{"compound": "am-InGaZnO4", "system": "In atom (bonded to 6 O; 3.76 Å from the defect) at interstitial H (charge -1; as a hydroxyl; nearest metals In at 2.6 Å, Zn at 2.6 Å, Ga at 2.7 Å, Ga at 2.8 Å and In at 3.0 Å)", "method": "r²SCAN", "remark": "such values missed their lab check, which had only other elements; a learned potential made the glass; metals trap two of the electrons, and in HSE06 such forms are almost never as stable as charge +1; includes a lasting rearrangement of the glass; the sign means little, as η is near 1", "¹¹⁵In NQCC (C_Q) [MHz]": -134, "asymmetry η_Q of the quadrupole coupling tensor": 0.90}